## ZnInGaS4 (I-4), at 300 K
DFT-r2SCAN results
phonon frequency below which 50% of the heat is carried: 43 1/cm
phonon frequency below which 90% of the heat is carried: 71 1/cm

## La3FeInS7 (P63), at 300 K
DFT-r2SCAN results
phonon frequency below which 50% of the heat is carried: 30 1/cm
phonon frequency below which 90% of the heat is carried: 102 1/cm

## La2SiO5 (P21/c), at 300 K
DFT-r2SCAN results
phonon frequency below which 50% of the heat is carried: 45 1/cm
phonon frequency below which 90% of the heat is carried: 241 1/cm

## WC-type niobium nitride, at T = 300 K
DFT-r2SCAN results
phonon frequency below which 50% of the heat is carried: 161 1/cm
phonon frequency below which 90% of the heat is carried: 257 1/cm